Formula & Space group & System & Functional & Remark & Result \\
\hline
Cs2Te3 & Cmc21 & +2% uniaxial strain along [100], other dimensions held & r2SCAN & - & direction-averaged hole mass m$_h$ (harmonic mean) 1.390 m_e; energy relative to the unstrained structure 1.006 meV/atom; axial stress under uniaxial loading (tensile positive) 0.383 GPa \\
ZnTa2O6 & P42/mnm & +1.5% biaxial strain in the (100) plane & TPSS & - & strong-absorption edge at α = 10 × 10⁴ cm⁻¹ 3.558 eV; reflectivity at 589 nm 18.61 %; n(589 nm) 2.517; k (589 nm) 0.000; n(193 nm) 1.573; k (193 nm) 1.302 \\
Sc$_2$MnTiO$_6$ & R3 & - & rigid-ion Morse (force field) & - & lowest zone-center optical phonon frequency (negative if imaginary) 166.5 1/cm \\
Ir$_3$Ni$_2$ & I4/mmm & cell parameters taken from Ir$_3$Rh$_2$ & PBEsol & - & average DOS within approximately ±0.2 eV of the Fermi level 1.621 states/eV per atom \\
SrCaMgAl$_7$ & P$\bar{4}$m2 & at 4 GPa & PBEsol & - & mean atomic volume 21 Å³ per atom \\
RuPd3Co2Si3 & Amm2 & - & PBEsol & - & net magnetic moment μ 0.1 Bohr magnetons per atom \\
chlorine & Cmce & - & TASK & doubtful & electron band mass 3.64 m_e \\
InTaNi2 & P4/mmm & - & PBEsol & - & average DOS within approximately ±0.2 eV of the Fermi level 0.632 states/eV per atom; average electron speed at the Fermi level 3.483 10⁵ m/s; shear modulus (VRH average) 50.42 GPa; E$_{Hill}$ 136.7 GPa; second-order elastic constant C$_{11}$ 205.7 GPa; second-order elastic constant C$_{12}$ 153.9 GPa \\
K$_5$AgO$_2$Po & P4/mmm & - & HISS & without LO-TO splitting & highest phonon wavenumber at q = 0 (without LO–TO splitting) 538 1/cm \\
Pb$_2$SnS$_2$Te & I4/mmm & - & PET-MAD-S 1.6 (machine-learned potential) & - & ΔE$_f$ -0.5 eV atom⁻¹ \\
Sb$_2$S$_2$Se & Pnnm & - & PBEsol & - & ΔE$_f$ -0.2 eV atom⁻¹ \\
FePt$_5$Zn$_4$ & P4/mmm & - & HSE06 & - & ΔE$_f$ -0.7 eV atom⁻¹ \\